Calculated properties

## tetragonal Pt9IrMn2 [P4/mmm, No. 123]
r2SCAN results
density of states at the Fermi level with spin-orbit coupling: 0.98 per eV per atom
E_coh (SOC): 5.22 eV/atom

## monoclinic AmFeI6 [C2/m, No. 12]
r2SCAN+U+rVV10 results
density of states at the Fermi level with spin-orbit coupling: 0.57 per eV per atom

## monoclinic HgAgLi3 [C2/c, No. 15]
r2SCAN results
density of states at the Fermi level with spin-orbit coupling: 0.31 per eV per atom

## tetragonal PtRhBa2Ge [P4/nmm, No. 129]
r2SCAN results
density of states at the Fermi level with spin-orbit coupling: 0.37 per eV per atom

## La6Ir2Pt [P-31m]
r2SCAN results
density of states at the Fermi level with spin-orbit coupling: 0.80 per eV per atom
E_coh (SOC): 5.26 eV/atom

## Ag7Zn2InSb2 [Cmmm]
r2SCAN results
density of states at the Fermi level with spin-orbit coupling: 0.26 per eV per atom

## tetragonal Al2GaPtCa [I4mm, No. 107]
r2SCAN results
density of states at the Fermi level with spin-orbit coupling: 0.36 per eV per atom

## monoclinic BiSc4Sb2Se [P2/m, No. 10]
r2SCAN results
density of states at the Fermi level with spin-orbit coupling: 0.31 per eV per atom

## tetragonal Cu5Hf3 [P4/mmm, No. 123]
r2SCAN results
density of states at the Fermi level with spin-orbit coupling: 0.38 per eV per atom
E_coh (SOC): 4.82 eV/atom

## orthorhombic PtPd5Sc2 [Pbam, No. 55]
r2SCAN results
density of states at the Fermi level with spin-orbit coupling: 0.64 per eV per atom

## orthorhombic Ni2SbTe [Pbcm, No. 57]
r2SCAN results
density of states at the Fermi level with spin-orbit coupling: 0.52 per eV per atom

## hexagonal SnAuHf4N2 [P-6m2, No. 187]
r2SCAN results
density of states at the Fermi level with spin-orbit coupling: 0.32 per eV per atom

## hexagonal SnPdY [P-62m, No. 189]
r2SCAN results
density of states at the Fermi level with spin-orbit coupling: 0.33 per eV per atom

## trigonal PtPdBiO6 [P-31c, No. 163]
r2SCAN results
density of states at the Fermi level with spin-orbit coupling: 0.27 per eV per atom

## trigonal Pt2IrMg6 [P-3m1, No. 164]
r2SCAN results
density of states at the Fermi level with spin-orbit coupling: 0.34 per eV per atom
E_coh (SOC): 3.50 eV/atom

## monoclinic Al3Ir2La [C2/m, No. 12]
r2SCAN results
density of states at the Fermi level with spin-orbit coupling: 0.47 per eV per atom
E_coh (SOC): 5.45 eV/atom

## tetragonal TaAl3 (tantalum trialuminide) [I4/mmm, No. 139]
r2SCAN results
density of states at the Fermi level with spin-orbit coupling: 0.35 per eV per atom
E_coh (SOC): 4.85 eV/atom
experiment: TaAl3 (DO22, I4/mmm): cohesive energy = 4.79 eV per atom (derived from heat of formation)

## tetragonal Sn4Pd15Y [P4/mmm, No. 123]
r2SCAN results
density of states at the Fermi level with spin-orbit coupling: 0.13 per eV per atom

## rhombohedral AuTaTiC [R3m, No. 160]
r2SCAN results
density of states at the Fermi level with spin-orbit coupling: 0.25 per eV per atom

## Ni3IrPt4 [I4/mmm]
r2SCAN results
density of states at the Fermi level with spin-orbit coupling: 1.08 per eV per atom
E_coh (SOC): 5.14 eV/atom

## MnCoPt2 [P4/mmm]
r2SCAN results
density of states at the Fermi level with spin-orbit coupling: 0.40 per eV per atom
E_coh (SOC): 4.95 eV/atom

## orthorhombic GaZn2PtY [Imm2, No. 44]
r2SCAN results
density of states at the Fermi level with spin-orbit coupling: 0.47 per eV per atom

## Sr2Ag4In3Sn [P-4m2]
r2SCAN results
density of states at the Fermi level with spin-orbit coupling: 0.44 per eV per atom

## tetragonal BiZrHf [I4mm, No. 107]
r2SCAN results
density of states at the Fermi level with spin-orbit coupling: 0.60 per eV per atom